First-principles data

## triclinic HfZrO$_{4}$(110) [baddeleyite (110)] with a Te(10$\bar{1}$0) overlayer
r2SCAN+rVV10 results
interface separation energy: 0.45 J/m2
shortest interfacial contact distance: 2.70 Å
interface dipole barrier: 0.12 eV

## Rh$_{2}$Sn deposited on O-terminated diamond(111)
r2SCAN with HSE06 band edges results
remark: this method failed its lab check
n-type Schottky barrier: 4.10 eV
p-type Schottky barrier: 1.19 eV

## SiC$_{2}$N$_{4}$(110) contacted by LaCuO$_{3}$(10$\bar{1}$4)
r2SCAN+rVV10 with HSE06 band edges results
remark: this method failed a lab check: a barrier's change between two metals on one substrate
n-type Schottky barrier: 4.18 eV
p-type Schottky barrier: 1.38 eV

## HgCdTe$_{2}$(100) [zincblende (110)]/K$_{2}$PtS$_{2}$(001) interface
r2SCAN+rVV10 with HSE06 band edges results
ΔE$_{v}$ (HgCdTe$_{2}$ relative to K$_{2}$PtS$_{2}$): -0.40 eV
ΔE$_{c}$ (HgCdTe$_{2}$ relative to K$_{2}$PtS$_{2}$): -2.37 eV

## C-type Pr$_{2}$O$_{3}$(100) with an AgGaS$_{2}$(101) overlayer
r2SCAN+rVV10 results
interface separation energy: 0.99 J/m2
shortest interfacial contact distance: 1.80 Å
interface dipole barrier: 2.02 eV

## Imma Zn2SnO4(011) [spinel (111)] on I41/a SrAu2O4(100)
r2SCAN+rVV10 results
interface separation energy: 2.23 J/m2
shortest interfacial contact distance: 2.01 Å
interface dipole barrier: 1.06 eV

## AgGaTe$_{2}$(101)/V$_{2}$O$_{5}$(001) interface
r2SCAN+rVV10 with HSE06 band edges results
ΔE$_{v}$ (AgGaTe$_{2}$ relative to V$_{2}$O$_{5}$): 2.55 eV
ΔE$_{c}$ (AgGaTe$_{2}$ relative to V$_{2}$O$_{5}$): 0.77 eV

## Al substituting for Si at the type-B NiSi$_{2}$(111)/Si(111) interface, sheet concentration of 1.95×10¹⁴ atoms/cm²
HSE06 results
remark: an idealized interface; the same calculation in r2SCAN failed its lab check
substitutional impurity energy in the bulk of the silicon, referenced to the principal interfacial site: 1.73 eV
energy for Si-site substitution in the third atomic layer of Si with respect to the main interfacial site: 1.65 eV
energy relative to the main interface site (Si site, third atomic layer of NiSi$_{2}$): 0.00 eV
relative energy (Si site in bulk-like NiSi$_{2}$ vs. main interface site): -0.51 eV

## CaGa$_{2}$As$_{2}$(10$\bar{1}$4)/Y$_{2}$SiO$_{5}$(11$\bar{1}$) interface
r2SCAN+rVV10 with HSE06 band edges results
ΔE$_{v}$ (CaGa$_{2}$As$_{2}$ relative to Y$_{2}$SiO$_{5}$): 5.27 eV
ΔE$_{c}$ (CaGa$_{2}$As$_{2}$ relative to Y$_{2}$SiO$_{5}$): -0.88 eV

## PbSe(110) with a Mg$_{2}$V$_{2}$O$_{7}$(001) overlayer
r2SCAN+rVV10 results
interface separation energy: 0.36 J/m2
shortest interfacial contact distance: 2.62 Å
interface dipole barrier: 0.08 eV

## AgMg(110)/B-terminated NbB$_{2}$(0001) interface
r2SCAN+rVV10 results
work of interfacial separation per unit area: 2.60 J/m2
work of adhesion W$_{ad}$ (at most 2γ_metal): 2.18 J/m2
contact angle (CA): 0 °
interfacial separation: 2.01 Å

## Bi(0001)/BeAl$_{2}$O$_{4}$(100) interface
r2SCAN+rVV10 with HSE06 band edges results
n-type Schottky barrier: 5.17 eV

## Pnma IrGe(001) on I4/mmm ZrAl3(001)
r2SCAN+rVV10 results
interface separation energy: 2.99 J/m2
shortest interfacial contact distance: 2.48 Å
contact potential difference Φ(IrGe) − Φ(ZrAl$_{3}$): 0.45 eV

## BaF$_{2}$(110) with an AgGaS$_{2}$(101) overlayer
r2SCAN+rVV10 results
interface separation energy: 0.59 J/m2
shortest interfacial contact distance: 1.84 Å
interface dipole barrier: 1.81 eV

## Pd substituting for Ni at the NiSi(010)/Si(001) interface, sheet concentration of 1.69×10¹⁴ atoms/cm²
HSE06 results
remark: an idealized interface; the same calculation in r2SCAN failed its lab check
dopant energy on the Ni lattice site in the second NiSi atomic layer from the interface, relative to the primary interface site: 0.00 eV
relative energy (Ni site in bulk-like NiSi vs. main interface site): 0.39 eV

## ZrZn deposited on CdTe(110)
r2SCAN results
areal energy density of the interface: 0.35 J/m2

## Ge(100) with a ScPtSb(100) overlayer
r2SCAN+rVV10 results
interface separation energy: 1.61 J/m2
shortest interfacial contact distance: 2.42 Å
interface dipole barrier: -0.36 eV

## I-42m Cu2ZnGeS4 (001) covered by Fm-3m Cu (100)
r2SCAN+rVV10 results
remark: this method failed a lab check: work of separation
interface separation energy: 1.20 J/m2

## Nb$_{3}$Ga$_{2}$ deposited on In$_{2}$AsP(001)
r2SCAN results
areal energy density of the interface: 0.32 J/m2

## Cu$_{2}$CdGeTe$_{4}$(001) with a PtSe$_{2}$(0001) overlayer
r2SCAN+rVV10 results
remark: this method failed a lab check: work of separation
interface separation energy: 0.36 J/m2

## Fe(110) with an AlGaN$_{2}$(110) overlayer
r2SCAN+rVV10 results
remark: this method missed its lab check
out-of-plane static ε$_{r}$ of the film: 8.78

## substitutional Al on Ge or Si sites at the Si$_{0.5}$Ge$_{0.5}$/Si(110) interface, sheet concentration of 1.19×10¹⁴ atoms/cm²
r2SCAN results
remark: the alloy is an ordered stand-in
impurity energy at the interface relative to the Si interior: -0.30 eV
energy to transfer the dopant from the Si$_{0.5}$Ge$_{0.5}$ interior to the interface: 0.04 eV
transfer energy from bulk Si to bulk Si$_{0.5}$Ge$_{0.5}$: -0.34 eV

## amorphous Hf0.7Be0.3O1.7 on 4H-SiC
r2SCAN with hybrid band edges results
remark: a learned potential made the glass
ΔE$_{v}$ (4H-SiC relative to Hf$_{0.7}$Be$_{0.3}$O$_{1.7}$): 2.091 eV

## Si0.09375Ge0.90625/Hg0.25Zn0.5Cd0.25S on GaAs(110)
HSE06 + spin-orbit coupling results
ΔE$_{v}$ (Si$_{0.09375}$Ge$_{0.90625}$ relative to Hg$_{0.25}$Zn$_{0.5}$Cd$_{0.25}$S): 1.761 eV
calculated E$_{g}$(Si$_{0.09375}$Ge$_{0.90625}$): 0.745 eV
calculated E$_{g}$(Hg$_{0.25}$Zn$_{0.5}$Cd$_{0.25}$S): 2.000 eV

## Zr$_{5}$Si$_{3}$ deposited on Si(100), with segregated Pt
r2SCAN with HSE06 band edges results
remark: this method failed its lab check
n-type Schottky barrier: 0.42 eV
p-type Schottky barrier: 0.70 eV

## In0.625Ga0.375As0.5625Sb0.4375/InAs on InAs(001)
HSE06 + spin-orbit coupling results
ΔE$_{c}$ (InAs relative to In$_{0.625}$Ga$_{0.375}$As$_{0.5625}$Sb$_{0.4375}$): -0.287 eV
ΔE$_{v}$ (In$_{0.625}$Ga$_{0.375}$As$_{0.5625}$Sb$_{0.4375}$ relative to InAs): 0.376 eV
calculated E$_{g}$(In$_{0.625}$Ga$_{0.375}$As$_{0.5625}$Sb$_{0.4375}$): 0.211 eV
calculated E$_{g}$(InAs): 0.300 eV

## MoPt on an amorphous HfO$_{2}$ substrate
r2SCAN results
remark: a learned potential made the glass; this method failed a lab check: effective work function on HfO₂
EWF: 4.248 eV

## InGaP$_{2}$(100) [zincblende (110)] contacted by LaGa$_{2}$(10$\bar{1}$2)
r2SCAN+rVV10 with HSE06 band edges results
remark: this method failed a lab check: a barrier's change between two metals on one substrate
n-type Schottky barrier: 1.09 eV
p-type Schottky barrier: 0.69 eV

## hexagonal MoTe$_{2}$(0001) contacted by NbAs(101)
r2SCAN+rVV10 with HSE06 band edges results
remark: this method failed a lab check: a barrier's change between two metals on one substrate
n-type Schottky barrier: 0.30 eV
p-type Schottky barrier: 0.91 eV

## SrMg$_{2}$Sb$_{2}$(10$\bar{1}$1) with a hexagonal Si$_{3}$N$_{4}$(10$\bar{1}$0) overlayer
r2SCAN+rVV10 results
interface separation energy: 1.81 J/m2
shortest interfacial contact distance: 2.02 Å
interface dipole barrier: 1.29 eV

## R-3m YOF(0001) on F-43m ZnS(111)A
r2SCAN+rVV10 with HSE06 band edges results
ΔE$_{v}$ (YOF relative to ZnS): -1.90 eV
ΔE$_{c}$ (YOF relative to ZnS): 1.36 eV

## ThCu$_{2}$P$_{2}$(0001) with a tetragonal ZrO$_{2}$(100) overlayer
r2SCAN+rVV10 results
interface separation energy: 1.18 J/m2
shortest interfacial contact distance: 2.04 Å
interface dipole barrier: -0.96 eV